First-principles data

[r2SCAN+rVV10] baddeleyite-type HfO2 (P21/c) containing compensating V_O on 1.56% of the O sublattice and 6.25% La (cation basis) that fills in turn neighboring cation planes whose normal is the polar phase's b axis, relaxed lattice, Hf30La2O63 simulation cell: Born effective charge Z* of La (average) = 4.28 e, Born effective charge Z* of Hf (average) = 5.12 e, Born effective charge Z* of O (average) = -2.57 e